Computed values

PET-MAD-S 1.6 (machine-learned potential) predicts that NaTl-type LiZn (Fd-3m, cubic) (+3.6% [001]/[110] shear strain) has an energy relative to the unstrained cell of 2.425 meV/atom and a shear stress of 1.505 GPa.

PBEsol gives A15 Ta3Au (Pm-3n) a bulk modulus of 221 GPa.